DFT results

Ca1 Ga2 Te4 (Cccm, #66)
functional: DFT-HSE06
theoretical band-gap energy: 0.94 eV

EuOs2P2 (I4/mmm)
functional: DFT-r2SCAN
E_f: -0.79 eV atom⁻¹